{"compound": "delafossite platinum cobaltate", "method": "r2SCAN + SOC + Boltzmann transport", "remark": "the same calculation in r2SCAN missed its lab check", "electron mean free path at 295 K, as ρλ over the phonon-limited resistivity (along a) [nm]": 68.4, "electron mean free path at 295 K, as ρλ over the phonon-limited resistivity (along c) [nm]": 67.8, "current-weighted electron mean free path at 295 K (along a) [nm]": 68.8, "current-weighted electron mean free path at 295 K (along c) [nm]": 68.3}
{"compound": "AlLu2Ni2", "space_group": "Immm", "method": "RPBE + Boltzmann transport", "remark": "the same calculation in r2SCAN missed its lab check", "electron mean free path at 295 K, as ρλ over the phonon-limited resistivity (along a) [nm]": 7.79, "electron mean free path at 295 K, as ρλ over the phonon-limited resistivity (along b) [nm]": 5.69, "electron mean free path at 295 K, as ρλ over the phonon-limited resistivity (along c) [nm]": 5.41, "current-weighted electron mean free path at 295 K (along a) [nm]": 8.31, "current-weighted electron mean free path at 295 K (along b) [nm]": 6.38, "current-weighted electron mean free path at 295 K (along c) [nm]": 6.04}